Task: estimate the r2SCAN result for an O atom (bonded to 2 In and 1 Zn; 3.00 Å from the defect) at interstitial H (charge -1; as a hydroxyl; nearest metals Zn at 2.4 Å, Zn at 2.4 Å, Zn at 2.5 Å, In at 2.7 Å and Ga at 2.8 Å) in glassy InGaZnO4 (remark: such values missed their lab check; a learned potential made the glass; metals trap two of the electrons, and in HSE06 such forms are almost never as stable as charge +1; includes a lasting rearrangement of the glass).
Answer: ¹⁷O QCC (C_Q) 4.85 MHz and asymmetry parameter η of the electric field gradient tensor 0.28